Within RPBE, the (100) surface of RbPtAs in P21/c (remark: relaxed again to an a axis 6% longer than its try's) is found to have a H adsorption energy (RPBE) of 0.28 eV, an O adsorption energy (RPBE) of 0.44 eV and a difference in energy of adsorption (H minus O) at the GGA-RPBE level of -0.17 eV.